Simulation summary

## Pd5Au [C2/m]
r2SCAN results
mean Bader atomic volume of palladium: 15.0 Å3
mean Bader atomic volume of gold: 17.0 Å3

## Co4Sn5 [P21/m]
r2SCAN results
mean Bader atomic volume of cobalt: 14.5 Å3
mean Bader atomic volume of tin: 20.5 Å3

## YIrIn4 [Cmcm]
r2SCAN results
mean Bader atomic volume of yttrium: 17.7 Å3
mean Bader atomic volume of iridium: 25.2 Å3
mean Bader atomic volume of indium: 23.6 Å3

## Ba2Pt3AgBi4 [P-4m2]
r2SCAN+rVV10 results
mean Bader atomic volume of barium: 27.0 Å3
mean Bader atomic volume of platinum: 27.3 Å3
mean Bader atomic volume of silver: 22.0 Å3
mean Bader atomic volume of bismuth: 26.8 Å3

## TiV3 [Fm-3m]
r2SCAN results
mean Bader atomic volume of titanium: 12.0 Å3
mean Bader atomic volume of vanadium: 15.9 Å3

## Sc2AlN [C2/c]
r2SCAN results
mean Bader atomic volume of scandium: 11.0 Å3
mean Bader atomic volume of aluminum: 28.1 Å3
mean Bader atomic volume of nitrogen: 14.5 Å3

## La8PtSn2 [C2/m]
r2SCAN results
mean Bader atomic volume of lanthanum: 30.1 Å3
mean Bader atomic volume of platinum: 36.5 Å3
mean Bader atomic volume of tin: 41.4 Å3

## Ti4MoGa3 [I4/mmm]
r2SCAN results
mean Bader atomic volume of titanium: 11.2 Å3
mean Bader atomic volume of molybdenum: 21.2 Å3
mean Bader atomic volume of gallium: 19.4 Å3

## Au2Sb3 [R-3m]
r2SCAN results
mean Bader atomic volume of gold: 23.9 Å3
mean Bader atomic volume of antimony: 24.3 Å3

## Sr2Pt2Cu [Immm]
r2SCAN results
mean Bader atomic volume of strontium: 18.9 Å3
mean Bader atomic volume of platinum: 28.2 Å3
mean Bader atomic volume of copper: 19.3 Å3

## BaAgBr3 [C2/m]
r2SCAN+rVV10 results
mean Bader atomic volume of silver: 24.1 Å3
mean Bader atomic volume of barium: 27.3 Å3
mean Bader atomic volume of bromine: 36.0 Å3

## La2RhCuGe2 [P-6m2]
r2SCAN results
mean Bader atomic volume of lanthanum: 22.5 Å3
mean Bader atomic volume of rhodium: 23.5 Å3
mean Bader atomic volume of copper: 18.5 Å3
mean Bader atomic volume of germanium: 23.6 Å3